formula; symmetry; case; theory; electron effective mass [m_e]
calcium tetraborate (CaB4O7); Cmcm; +1.2% equibiaxial strain in (001); mBJ; 1.77